{"formula": "a-SiO2 with an OH site density of 4.1 sites/nm²", "case": "reaction [C5H9O2]* + Ru(EtCp)2 → EtCp* + [C5H9O2]Ru(EtCp) (Ru(EtCp)2 = bis(ethylcyclopentadienyl)ruthenium) at a full inhibitor layer of pivalic acid (bound by tBuCOOH + OH* → C5H9O2* + H2O; 2.8 per nm²), in-plane cell area 1.45 nm², pressure of the gas 10 Pa", "xc": "transition-state theory on optB88-vdW//r2SCAN+rVV10", "remark": "not checked against measurements; from a constrained structure, not a true saddle; one patch of a glass that a learned potential made; the final products' energy is unknown; the slab has a lower form; with estimated vibrations", "log10 of the net rate per site in s⁻¹, ignoring competing reactions (150 °C)": -46.7, "log10 of the net rate per site in s⁻¹, ignoring competing reactions (250 °C)": -38.4, "log10 of the net rate per site in s⁻¹, ignoring competing reactions (350 °C)": -32.8}
{"formula": "amorphous Si3N4 with 4.3 NH2 and 4.3 NH per nm²", "case": "reaction [C5H7O2]* + HfI4 → I* + [C5H7O2]HfI3 at a full inhibitor layer of acetylacetone (enol) (bound by Hacac + NH2* → C5H7O2* + NH3; 3.4 per nm²), 1.16 nm² cell, gas at 10 Pa", "xc": "transition-state theory on HSE06-D3(BJ)//r2SCAN+rVV10", "remark": "not checked against measurements; a higher saddle may lie on the way; its edge-sharing tetrahedra may be unusually reactive; one patch of a glass that a learned potential made; the slab has a lower form; with estimated vibrations", "log10 of the net rate per site in s⁻¹, ignoring competing reactions (150 °C)": -34.6, "log10 of the net rate per site in s⁻¹, ignoring competing reactions (250 °C)": -25.8, "log10 of the net rate per site in s⁻¹, ignoring competing reactions (350 °C)": -21.8}
{"formula": "clean (0001) surface of ruthenium", "case": "reaction Ru(chd)(CO)3 → C9H7O3Ru* + H* (by C-H scission; Ru(chd)(CO)3 = tricarbonyl(1,3-cyclohexadiene)ruthenium) at a full inhibitor layer of butylphosphonic acid (bound by BuPO3H2 → PC4H10O3* + ½ H2; 5.7 per nm²), in-plane cell area 1.57 nm², pressure of the gas 10 Pa", "xc": "transition-state theory on r2SCAN+rVV10", "remark": "not checked against measurements; a surface atom is drawn up, over an unknown barrier; from a constrained structure, not a true saddle; the final products' energy is unknown; the reference layer relaxed to a lower form; with estimated vibrations", "log10 of the net rate per site in s⁻¹, ignoring competing reactions (150 °C)": -82.1, "log10 of the net rate per site in s⁻¹, ignoring competing reactions (250 °C)": -67.2, "log10 of the net rate per site in s⁻¹, ignoring competing reactions (350 °C)": -57.0}
{"formula": "a-HfO2 with an OH site density of 6.7 sites/nm²", "case": "reaction [C6H5S]* + HfCp(NMe2)3 → NMe2* + [C6H5S]Hf(C5H5)(NMe2)2 (HfCp(NMe2)3 = (cyclopentadienyl)tris(dimethylamido)hafnium) at a full inhibitor layer of benzenethiol (bound by PhSH + OH* → C6H5S* + H2O; 4.2 per nm²), in-plane cell area 1.19 nm², pressure of the gas 10 Pa", "xc": "transition-state theory on HSE06-D3(BJ)//r2SCAN+rVV10", "remark": "not checked against measurements; a higher saddle may lie on the way; from a constrained structure, not a true saddle; one patch of a glass that a learned potential made; with estimated vibrations", "log10 of the net rate per site in s⁻¹, ignoring competing reactions (150 °C)": -37.7, "log10 of the net rate per site in s⁻¹, ignoring competing reactions (250 °C)": -31.9, "log10 of the net rate per site in s⁻¹, ignoring competing reactions (350 °C)": -27.9}